First-principles data

compound  symmetry  case  theory  remark  formation energy [eV]
Hf3CaN4  P6_3/mmc, No. 194  neutral nitrogen interstitial (N_i), 48-atom cell, from the pure elements  r2SCAN meta-GGA  -  2.32
AlZnSrBa  R3m, No. 160  neutral barium on the strontium site (Ba_Sr), 28-atom cell, from the pure elements  DFT (PBEsol)  -  0.04
GaAu2LaSi  P4/nmm, No. 129  neutral missing silicon atom (V_Si), 40-atom cell, from the pure elements  r2SCAN meta-GGA  -  1.69
GaInNAs  Pmm2, No. 25  neutral missing nitrogen atom (V_N), 32-atom cell, from the pure elements  HSE06 hybrid DFT  doubtful: it includes the strain energy of another functional's geometry  0.47
Zn3RhCa3  P-1, No. 2  neutral missing calcium atom (V_Ca) (7-fold site), 28-atom cell, from the pure elements  r2SCAN meta-GGA  -  1.38
CoVSi  P-62m, No. 189  neutral missing silicon atom (Va_Si) (next to 3 Co and 6 V), 27-atom cell, from the pure elements  DFT (PBEsol)  -  3.75
PdSe  R3m, No. 160  neutral palladium on the selenium site (Pd_Se), 30-atom cell, Se-rich  PET-OMAD-S (machine-learned potential)  -  2.24
Cu2GeTe3  P1, No. 1  neutral tellurium on the germanium site (Te_Ge) (site 3 of 4), 24-atom cell, from the pure elements  DFT-LDA  -  1.06
SnTi2ZrS8  P3m1, No. 156  neutral tin on the sulfur site (Sn_S) (site 1 of 8), 36-atom cell, from the pure elements  GAM  doubtful: it includes the strain energy of another functional's geometry  0.56
Pt2MoSi3  Pmc2_1, No. 26  neutral platinum on the silicon site (Pt_Si) (next to 2 Mo, 4 Pt and 2 Si), 24-atom cell, from the pure elements  HSE06 hybrid DFT  doubtful: it includes the strain energy of another functional's geometry  2.31
Pt9Sc2Y  P4/mmm, No. 123  neutral missing platinum atom (V_Pt) (site 4 of 4), 24-atom cell, from the pure elements  r2SCAN meta-GGA  -  1.61
Sc6Te2Se  C2/m, No. 12  neutral selenium interstitial (Se_i), 27-atom cell, from the pure elements  rev-vdW-DF2  doubtful: it includes the strain energy of another functional's geometry  -1.28
La6YS8  I4/mmm  neutral La vacancy, 30-atom cell, from the pure elements  r2SCAN meta-GGA  doubtful  2.71
AlIn6PSb6  P1, No. 1  neutral aluminum on the antimony site (Al_Sb) (site 4 of 6), 28-atom cell, from the pure elements  DFT-LDA  doubtful: it includes the strain energy of another functional's geometry  1.91
ordered Ta0.125Nb0.875As0.375P0.625  C2, No. 5  neutral missing arsenic atom (V_As) (next to 4 Nb and 2 Ta), 32-atom cell, from the pure elements  SOGGA  doubtful: it includes the strain energy of another functional's geometry  4.36
ordered W0.5Mo0.5S2  P-6m2, No. 187  neutral sulfur on the tungsten site (S_W), 24-atom cell, from the pure elements  HSE06+D3(BJ)  doubtful: it includes the strain energy of another functional's geometry  6.25